Simulation summary

When the band of the O-H stretch of weakly hydrogen-bonded OH bonded to Si (the lower in wavenumber of 2 such; 3 modes per cell) at the reacting site before the step O-H* + Hf(OiPr)4 → O-Hf(OiPr)3* + iPrOH on α-cristobalite SiO$_2$(101) surface with 4.9 single silanol groups per nm² (simulation cell of 1.6 nm²) is calculated with r2SCAN+rVV10, the mean length of the stretching bonds is 0.968 Å, the Cartesian force constant between the bond's two atoms (along the bond) is 47.1 eV/Å² and the hydrogen-bond length from H to O is 2.30 Å.